DFT results

* BaSeO4 (space group P21/c): r²SCAN electrons per atom (filled shells, Ba 5p) 5.9, band centre from the valence band top (filled shells, Ba 5p) -9.67 eV, electrons per atom (filled shells, Se 4p) 1.4, band centre from the valence band top (filled shells, Se 4p) -4.87 eV, electrons per atom (filled shells, O 2p) 5.0, band centre from the valence band top (filled shells, O 2p) -1.82 eV
* K2SbCl5 (space group P21/c): r2SCAN+rVV10 electron mass (at 9° from the normal to the bc plane) 1.1 m_e, electron mass (along b) 2.1 m_e, electron mass (at 9° from c) 5.8 m_e
* Fe(SO4)2 (space group R3): r2SCAN+U shifted to the HSE06 gap calculated onset above band gap 0.01 eV, onset of direct absorption at 10 per μm 0.79 eV, direct absorption at 589 nm 0.59 per μm, efficiency of an ideal solar cell 0.5 μm thick by direct absorption 21.7 %
* Cs2BaCd2O4 (space group C2/m): r²SCAN electrons per atom (filled shells, Cs 5p) 5.9, band centre from the valence band top (filled shells, Cs 5p) -7.93 eV, electrons per atom (filled shells, Ba 5p) 5.9, band centre from the valence band top (filled shells, Ba 5p) -10.69 eV, electrons per atom (filled shells, Cd 4d) 9.9, band centre from the valence band top (filled shells, Cd 4d) -6.92 eV
* FeRh5Al6 (space group Immm): r²SCAN field gradient Vzz (Fe) -0.95 ×10²¹ V/m², field gradient's asymmetry (Fe) 0.18
* BaIrSi2 (space group C2221): r²SCAN resistivity times mean free path along worst axis 79.6 ×10⁻¹⁶ Ω m²
* NH4YbCl3 (space group R3): r2SCAN shifted to the HSE06 gap refractive index at long wavelengths 1.66, electronic permittivity 2.74, refractive index at 589 nm 1.69, birefringence at long wavelengths 0.003, birefringence at 589 nm 0.002, onset of direct absorption at 1 per μm 3.13 eV
* SrGaSb (space group Pnma): HSE calculated band gap 0.00 eV
* ordered FeTe0.75S0.25 (space group P4mm): r2SCAN+rVV10 shifted to the HSE06 gap refractive index at long wavelengths 3.38, electronic permittivity 11.4, refractive index at 589 nm 4.64, birefringence at long wavelengths 0.774, birefringence at 589 nm 2.288, onset of direct absorption at 1 per μm 1.04 eV
* Na2CuSiS4 (space group I-4): r²SCAN electrons per atom (filled shells, Cu 3d) 9.5, band centre from the valence band top (filled shells, Cu 3d) -2.48 eV, electrons per atom (filled shells, Si 3p) 2.2, electrons per atom (filled shells, S 3p) 4.9, band centre from the valence band top (filled shells, S 3p) -2.47 eV
* Mg6RhCu2 (space group P-3m1): r²SCAN nearest neighbours (Mg–Rh) 2.56 Å, nearest neighbours (Mg–Cu) 2.70 Å
* Rb5CuP2 (space group R-3m): r2SCAN+rVV10 hole mass (in the ab plane) 1.7 m_e, hole mass (along c) 1.6 m_e
* Ti2FeSb (space group P21/m): r²SCAN states at Fermi level with spin-orbit coupling 0.53 per eV per atom
* UMoC2 (space group Pnma): r²SCAN unscreened plasma energy of free electrons 1.84 eV, least unscreened plasma energy over polarisations 1.30 eV, lowest plasmon 18.17 eV, sunlight absorbed by an opaque piece 47 %, daylight through a 10 nm film 24 %, width of hyperbolic range 0.00 eV
* Sr2AlGe (space group Amm2): r²SCAN wavelength (dip in reflectance) 540 nm, reflectance (dip in reflectance) 37 %
* Ag2Cr2TiS6 (space group P-31m): r²SCAN net magnetic moment 0.00 μB per atom
* KBr·H2O (space group Pmma): r2SCAN+rVV10 energy above hull 30 meV/atom, cohesive energy 3.39 eV/atom, density 2.26 g/cm³
* NbFe4Pd (space group F-43m): r²SCAN absorption of a small sphere in water (400 to 700 nm) 13 μm²/μm³, absorption of a small sphere in water (700 to 1350 nm) 3.5 μm²/μm³
* La(NO3)3 (space group P21/c): r2SCAN+rVV10 hole density of states mass 12 m_e, effective density of valence states at 300 K 1.1e+21 per cm³, distance to the next valence band 0.00 eV
* SrPd2AuGe (space group P4/nmm): r²SCAN mean Bader basin volume (Sr) 17.9 Å³, mean Bader basin volume (Pd) 20.6 Å³, mean Bader basin volume (Au) 24.6 Å³, mean Bader basin volume (Ge) 17.5 Å³
* MgHf3N (space group Cmcm): r²SCAN plasma frequency 3.18 eV, rms Fermi velocity 3.65 ×10⁵ m/s, resistivity times mean free path 18.8 ×10⁻¹⁶ Ω m², lowest plasma frequency 1.82 eV, highest plasma frequency 4.44 eV, resistivity times mean free path along best axis 10.3 ×10⁻¹⁶ Ω m²
* Bi2OSe2 (space group P4/nmm): HSE calculated band gap 1.10 eV
* C12H8Ag2N8O6 (space group C2/c): r2SCAN+rVV10 mean electron effective mass 3.80 electron masses
* Ag6Te2Se (space group C2/m): r²SCAN interband ε2 (3 eV) 7.7, interband ε2 (5 eV) 8.7